Computed values

According to r2SCAN-D4//ωB97X-D3(BJ), the gas-phase ion-pair formation e⁻ + YMe2(OH) → YMe(OH)⁺ + CH3⁻ + e⁻ (remark: not checked against measurements) has a thermochemical threshold at 0 K of 8.29 eV.
According to ωB97M-V//ωB97X-D3(BJ), the gas-phase dissociative electron attachment e⁻ + In(OMe)2 → In(OMe) + OCH3⁻ (remark: not checked against measurements) has a thermochemical threshold at 0 K of -0.40 eV.
At the ωB97M-V//ωB97X-D3(BJ) level, electron-impact dissociative attachment of MoO₂(NH₂)₂ gas forming MoO(NH₂)₂ and O⁻ (remark: not checked against measurements; a ground state's spin is unsure) shows a thermochemical threshold at 0 K of 4.98 eV.
At the r2SCAN-D4//ωB97X-D3(BJ) level, the gas-phase dissociative ionization e⁻ + SeCl → Se + Cl⁺ + 2 e⁻ (remark: not checked against measurements) shows a thermochemical threshold at 0 K of 15.88 eV.
At the r2SCAN-D4//ωB97X-D3(BJ) level, the MnO(OH)⁻ + OH channel of dissociative attachment to MnO(OH)₂ in the gas phase (remark: not checked against measurements; the double hybrid and the other functionals disagree) shows a thermochemical threshold at 0 K of 1.84 eV.
According to B2GP-PLYP-D3(BJ)//ωB97X-D3(BJ), the gas-phase DEA reaction RuI(CO)₃ + e⁻ → Ru(CO)₃⁻ + I (remark: not checked against measurements) has a thermochemical threshold at 0 K of 0.35 eV.
According to r2SCAN-D4//ωB97X-D3(BJ), the gas-phase ion-pair formation e⁻ + InMe(OSiH3) → InMe⁺ + SiH3O⁻ + e⁻ (remark: not checked against measurements) has a thermochemical threshold at 0 K of 6.98 eV.
According to ωB97M-V//ωB97X-D3(BJ), electron-impact dissociative attachment of BHI₂ gas forming BI₂ and H⁻ (remark: not checked against measurements) has a thermochemical threshold at 0 K of 3.62 eV.
According to B2GP-PLYP-D3(BJ)//ωB97X-D3(BJ), the gas-phase ion-pair formation e⁻ + SnMe2(OMe) → SnMe2⁺ + OCH3⁻ + e⁻ (remark: not checked against measurements) has a thermochemical threshold at 0 K of 8.40 eV.
According to B2GP-PLYP-D3(BJ)//ωB97X-D3(BJ), the reaction FeF₂(CO)₂(g) + e⁻ → FeF(CO)₂⁺(g) + F⁻(g) + e⁻ (remark: not checked against measurements) has a thermochemical threshold at 0 K of 8.75 eV.
According to CCSD(T)//ωB97X-D3(BJ), the gas-phase ion-pair formation e⁻ + GeS → Ge⁺ + S⁻ + e⁻ (remark: not checked against measurements) has a thermochemical threshold at 0 K of 11.35 eV.
According to r2SCAN-D4//ωB97X-D3(BJ), the gas-phase ion-pair formation e⁻ + 1-C4F8 → CF2CFCF2⁺ + CF3⁻ + e⁻ (parent molecule: octafluoro-1-butene) (remark: not checked against measurements) has a thermochemical threshold at 0 K of 9.54 eV.
According to PBE0-D3(BJ)//ωB97X-D3(BJ), the gas-phase dissociative electron attachment e⁻ + RhCp(CO)(PF3) → RhCp(CO)⁻ + PF3 (remark: not checked against measurements) has a thermochemical threshold at 0 K of 0.94 eV.
At the ωB97M-V//ωB97X-D3(BJ) level, electron-impact dissociative attachment of OAc gas forming CH₃CO and O⁻ (parent molecule: the neutral radical of the acetato ligand) (remark: not checked against measurements) shows a thermochemical threshold at 0 K of 2.90 eV.
According to B2GP-PLYP-D3(BJ)//ωB97X-D3(BJ), the gas-phase ion-pair formation e⁻ + BH2(OEt) → BH(OEt)⁺ + H⁻ + e⁻ (remark: not checked against measurements) has a thermochemical threshold at 0 K of 9.93 eV.
According to CCSD(T)//ωB97X-D3(BJ), the gas-phase ion-pair formation e⁻ + PH2Me → PHMe⁺ + H⁻ + e⁻ (remark: not checked against measurements) has a thermochemical threshold at 0 K of 11.40 eV.